DFT results

Na2O(111)/Lu2Si2O7(110) heterojunction
functional: r2SCAN+rVV10 with HSE06 band edges
ΔEv (Na2O relative to Lu2Si2O7): 1.07 eV
ΔEc (Na2O relative to Lu2Si2O7): -2.06 eV

F-43m CdSe(100) on I4/mmm PbF4(001)
functional: r2SCAN+rVV10 with HSE06 band edges
ΔEv (CdSe relative to PbF4): 3.11 eV
ΔEc (CdSe relative to PbF4): 0.74 eV

RbLuO2(0001)/hexagonal BN(0001) heterojunction
functional: r2SCAN+rVV10 with HSE06 band edges
ΔEv (RbLuO2 relative to BN): 4.46 eV
ΔEc (RbLuO2 relative to BN): 4.11 eV

La2Si2O7(011)/orthorhombic BaTiO3(010) heterojunction
functional: r2SCAN+rVV10 with HSE06 band edges
ΔEv (La2Si2O7 relative to BaTiO3): -0.54 eV
ΔEc (La2Si2O7 relative to BaTiO3): 2.90 eV

HfS3(001)/SrV2O6(101) heterojunction
functional: r2SCAN+rVV10 with HSE06 band edges
ΔEv (HfS3 relative to SrV2O6): 0.86 eV
ΔEc (HfS3 relative to SrV2O6): -1.41 eV

monoclinic HfZrO4(001) [ferroelectric hafnia (100)]/AgTaF6(001) heterojunction
functional: r2SCAN+rVV10 with HSE06 band edges
ΔEv (HfZrO4 relative to AgTaF6): -0.09 eV
ΔEc (HfZrO4 relative to AgTaF6): 0.43 eV

CuInS2(110)/AlInP2(100) [zincblende (110)] heterojunction
functional: r2SCAN+rVV10
remark: not checked against measurements
ΔEv (CuInS2 relative to AlInP2): 0.35 eV
ΔEc (CuInS2 relative to AlInP2): -1.10 eV

Pbcn Rh2S3(100) on I-4 ZnAl2Te4(100)
functional: r2SCAN+rVV10 with HSE06 band edges
ΔEv (Rh2S3 relative to ZnAl2Te4): 1.22 eV
ΔEc (Rh2S3 relative to ZnAl2Te4): 0.17 eV

InSb(100)/AgInTe2(001) heterojunction, lattice match 2
functional: r2SCAN+rVV10 with HSE06 band edges
remark: not checked against measurements
ΔEv (InSb relative to AgInTe2): 0.16 eV
ΔEc (InSb relative to AgInTe2): -0.55 eV

InGaAs2(100) [zincblende (110)]/CdSnP2(110) heterojunction
functional: r2SCAN+rVV10
remark: not checked against measurements
ΔEv (InGaAs2 relative to CdSnP2): 0.38 eV
ΔEc (InGaAs2 relative to CdSnP2): -0.22 eV

Ba3P2O8(01-15)/BaAl2Te4(100) heterojunction
functional: r2SCAN+rVV10 with HSE06 band edges
ΔEv (Ba3P2O8 relative to BaAl2Te4): -2.95 eV
ΔEc (Ba3P2O8 relative to BaAl2Te4): 2.10 eV

Cu2CdSnS4(001)/InN(10-10) heterojunction
functional: r2SCAN+rVV10 with HSE06 band edges
ΔEv (Cu2CdSnS4 relative to InN): 0.31 eV
ΔEc (Cu2CdSnS4 relative to InN): 0.70 eV

orthorhombic BaTiO3(100)/LaCuOSe(102) heterojunction
functional: r2SCAN+rVV10 with HSE06 band edges
ΔEv (BaTiO3 relative to LaCuOSe): -2.49 eV
ΔEc (BaTiO3 relative to LaCuOSe): -1.59 eV

InSb(110)/Cu2HgGeS4(110) heterojunction
functional: r2SCAN+rVV10 with HSE06 band edges
ΔEv (InSb relative to Cu2HgGeS4): 0.55 eV
ΔEc (InSb relative to Cu2HgGeS4): -0.45 eV

Ba2ZnN2(001)/Ca4P2O(001) heterojunction
functional: r2SCAN+rVV10 with HSE06 band edges
ΔEv (Ba2ZnN2 relative to Ca4P2O): -0.21 eV
ΔEc (Ba2ZnN2 relative to Ca4P2O): -1.06 eV

CuGaSe2(101)/Ag3PS4(010) heterojunction
functional: r2SCAN+rVV10 with HSE06 band edges
ΔEv (CuGaSe2 relative to Ag3PS4): 0.59 eV
ΔEc (CuGaSe2 relative to Ag3PS4): -0.34 eV

WSe2(0001)/Mg2Sn(111) heterojunction
functional: r2SCAN+rVV10 with HSE06 band edges
ΔEv (WSe2 relative to Mg2Sn): -1.08 eV
ΔEc (WSe2 relative to Mg2Sn): 0.29 eV

PtS(112)/CdAs2(100) heterojunction
functional: r2SCAN+rVV10 with HSE06 band edges
ΔEv (PtS relative to CdAs2): -0.04 eV
ΔEc (PtS relative to CdAs2): 0.62 eV

I-42d ZnGeP2(100) on F-43m AlP(100), fit 2
functional: HSE06
remark: not checked against measurements
ΔEv (ZnGeP2 relative to AlP): 0.66 eV
ΔEc (ZnGeP2 relative to AlP): 0.26 eV

CdSiAs2(101)/ZnSnP2(101) heterojunction, lattice match 2
functional: r2SCAN+rVV10
remark: not checked against measurements
ΔEv (CdSiAs2 relative to ZnSnP2): 0.12 eV
ΔEc (CdSiAs2 relative to ZnSnP2): -0.06 eV

KrF2(112)/AlGa3N4(010) [wurtzite (11-20)] heterojunction
functional: r2SCAN+rVV10 with HSE06 band edges
ΔEv (KrF2 relative to AlGa3N4): -1.11 eV
ΔEc (KrF2 relative to AlGa3N4): -0.20 eV

Pnma MoO3(100) on P-3m1 SrMg2As2(0001)
functional: r2SCAN+rVV10 with HSE06 band edges
ΔEv (MoO3 relative to SrMg2As2): -2.64 eV
ΔEc (MoO3 relative to SrMg2As2): -1.29 eV

ZnTe(110)/tetragonal PbTiO3(100) heterojunction
functional: r2SCAN+rVV10 with HSE06 band edges
ΔEv (ZnTe relative to PbTiO3): 1.37 eV
ΔEc (ZnTe relative to PbTiO3): 0.54 eV

Fdd2 PdF4(100) on P63mc AlN(11-20)
functional: r2SCAN+rVV10 with HSE06 band edges
ΔEv (PdF4 relative to AlN): -0.77 eV
ΔEc (PdF4 relative to AlN): -3.46 eV